{"compound": "KRuP", "space_group": "P4/nmm, #129", "method": "r²SCAN", "DOS(E_F) [per eV per atom]": 0.349}
{"compound": "DyMnAl", "space_group": "Imma, #74", "method": "r²SCAN", "DOS(E_F) [per eV per atom]": 0.789}
{"compound": "LaMg4Ir", "space_group": "P-62m, #189", "method": "r²SCAN", "DOS(E_F) [per eV per atom]": 0.727}